Task: estimate the r2SCAN meta-GGA result for C at an interstitial site (C_i) in monoclinic hafnium oxide (spin state with total moment 1 μB for defect charge +3 and 0 μB for defect charge +2, metastable form of the defect at charge +2) (remark: one charge is never the lowest (negative U)).
Answer: mass-weighted displacement ΔQ between charge states +3 and +2 3.20 amu^½ Å and maximum displacement of any atom between the q = +3 and q = +2 geometries 0.32 Å

Task: estimate the HISS result for Sb on Ga's site in InGaZnO4 (P2/m) (with its cations ordered, net spin 1 μB at charge +1 and 0 μB at charge 0) (remark: one charge is never the lowest (negative U)).
Answer: mass-weighted displacement ΔQ between charge states +1 and 0 4.09 amu^½ Å and maximum displacement of any atom between the q = +1 and q = 0 geometries 0.52 Å

Task: estimate the HISS result for Sb on Si's site next to interstitial N in diamond cubic Si (Fd-3m) (net spin 1 μB at charge +1 and 0 μB at charge 0).
Answer: mass-weighted displacement ΔQ between charge states +1 and 0 4.88 amu^½ Å and maximum displacement of any atom between the q = +1 and q = 0 geometries 0.33 Å

Task: estimate the HSE06 hybrid DFT result for interstitial O (O_i) in low quartz (silica) (spin state with total moment 1 μB for defect charge -1 and 0 μB for defect charge -2, metastable form of the defect at charge -1).
Answer: mass-weighted displacement ΔQ between charge states -1 and -2 4.45 amu^½ Å and maximum displacement of any atom between the q = -1 and q = -2 geometries 0.39 Å